DFT results

r2SCAN+U+rVV10 predicts that the (1-10) surface of LaNi4Sb3O12 (space group P1) has a surface energy of 1.24 J/m2.
DFT-r2SCAN predicts that the MoTa<sub>5</sub> (110) surface (space group P4/mmm, No. 123) has a work function of 4.79 eV.
r2SCAN+U gives KVSi2O6 (space group C2/c) a density of 3.52 g/cm³ and an energy above competing phases of 11 meV/atom.
DFT-r2SCAN gives the NbTaMnO<sub>6</sub> (001) surface (space group P2<sub>1</sub>2<sub>1</sub>2, No. 18) a surface energy of 1.06 J/m2.